Task: estimate the PET-MAD-S 1.6 (machine-learned potential) result for NaLa₂TlSe₃S in Pm.
Answer: volume 30.0 Å³/atom